{"formula": "Li2KSb", "sg": "#59", "xc": "DFT (PBEsol)", "isotropic aggregate VS [km/s]": 2.081, "Debye temperature from elastic constants [K]": 229.2}
{"formula": "SnHfGe2O8", "sg": "#35", "xc": "DFT (PBEsol)", "isotropic aggregate VS [km/s]": 3.878, "Debye temperature from elastic constants [K]": 580.8}
{"formula": "Ag2GaBSe3S", "sg": "P1", "xc": "PET-OMAD-S (machine-learned potential)", "isotropic aggregate VS [km/s]": 1.937, "Debye temperature from elastic constants [K]": 236.9}
{"formula": "Al2In4NSb3As2", "sg": "#6", "xc": "PET-OMat-S (machine-learned potential)", "isotropic aggregate VS [km/s]": 2.164, "Debye temperature from elastic constants [K]": 237.0}